HfO(SO4) (space group Pnma, no. 62) was studied in r2SCAN (remark: has imaginary modes), where its high-frequency dielectric constant ε∞ equals 2.76, its real part of the refractive index equals 1.66, its birefringence magnitude equals 0.070, its optical reflectivity at photon energies below Eg equals 0.062, its electronic polarizability αe equals 9.78 Å³ per formula unit and its highest infrared-active longitudinal optical mode frequency equals 1284 cm^-1.
Lu3NbO7 (space group P-1, no. 2) was studied in r2SCAN, where its high-frequency dielectric constant ε∞ equals 4.57, its ionic part of the relative permittivity equals 45.0, its real part of the refractive index equals 2.14, its birefringence magnitude equals 0.081, its optical reflectivity at photon energies below Eg equals 0.131 and its electronic polarizability αe equals 18.1 Å³ per formula unit.